DFT results

MnK2GeF6 (R-3)
functional: PBEsol+DMFT
max. long-lived d moment (PM state): 4.902 μB
highest instantaneous on-site magnetic moment of the d electrons: 4.912 μB

MoZnO4 (P2/c), As_Zn center, substitution level 1/4
functional: PBEsol+DMFT
max. long-lived d moment (PM state): 0.824 μB
highest instantaneous on-site magnetic moment of the d electrons: 1.653 μB

Ni2PdCo2 (I4/mmm)
functional: PBEsol+DMFT
max. long-lived d moment (PM state): 1.501 μB
highest instantaneous on-site magnetic moment of the d electrons: 1.837 μB
quasiparticle mass enhancement factor m*/mb: 3.838

InSb-IV (Cmcm), Co_In center (site 1 of 2), substitution level 1/12
functional: PBEsol+DMFT
max. long-lived d moment (PM state): 0.149 μB
highest instantaneous on-site magnetic moment of the d electrons: 1.342 μB

CoPt3Ni2 (C2/m)
functional: PBEsol+DMFT
max. long-lived d moment (PM state): 1.290 μB
highest instantaneous on-site magnetic moment of the d electrons: 1.803 μB
quasiparticle mass enhancement factor m*/mb: 2.211

SnWV (110) surface (I4/mmm), 6.7 Å thick film
functional: PBEsol+DMFT
max. long-lived d moment (PM state): 0.975 μB
highest instantaneous on-site magnetic moment of the d electrons: 2.119 μB
quasiparticle mass enhancement factor m*/mb: 1.688

PdPt3Co4 (P4/mmm)
functional: PBEsol+DMFT
max. long-lived d moment (PM state): 1.697 μB
highest instantaneous on-site magnetic moment of the d electrons: 1.928 μB

RhIrBaB2 (100) surface (I-4m2), 3.9 Å thick film
functional: PBEsol+DMFT
max. long-lived d moment (PM state): 0.018 μB
highest instantaneous on-site magnetic moment of the d electrons: 1.157 μB
quasiparticle mass enhancement factor m*/mb: 1.021

TiMnRhSn (F-43m)
functional: PBEsol+DMFT
max. long-lived d moment (PM state): 0.301 μB
highest instantaneous on-site magnetic moment of the d electrons: 1.893 μB

V5S8 (C2/m), Mn_V center (site 3 of 3), substitution level 1/10
functional: PBEsol+DMFT
max. long-lived d moment (PM state): 3.142 μB
highest instantaneous on-site magnetic moment of the d electrons: 3.388 μB

cubic perovskite MnTlCl3, O_Cl center, substitution level 1/18
functional: PBEsol+DMFT
max. long-lived d moment (PM state): 4.852 μB
highest instantaneous on-site magnetic moment of the d electrons: 4.866 μB

Mg6NiO8 (Fm-3m)
functional: PBEsol+DMFT
max. long-lived d moment (PM state): 0.042 μB
highest instantaneous on-site magnetic moment of the d electrons: 1.171 μB

MoWV2Te8 (P3m1), neutral Va_V center (site 1 of 2), 48-atom simulation cell
functional: PBEsol+DMFT
max. long-lived d moment (PM state): 0.800 μB
highest instantaneous on-site magnetic moment of the d electrons: 2.021 μB

β-Ga2Se3 (Cc), Ti_Ga center (site 2 of 2), substitution level 1/12
functional: PBEsol+DMFT
max. long-lived d moment (PM state): 0.976 μB
highest instantaneous on-site magnetic moment of the d electrons: 1.528 μB

CaMo2O6 (C2/m)
functional: PBEsol+DMFT
max. long-lived d moment (PM state): 0.856 μB
highest instantaneous on-site magnetic moment of the d electrons: 1.657 μB

eldfellite (FeNaS2O8), neutral Fe_S center, 36-atom simulation cell
functional: PBEsol+DMFT
remark: not the ground state
max. long-lived d moment (PM state): 4.676 μB
highest instantaneous on-site magnetic moment of the d electrons: 4.709 μB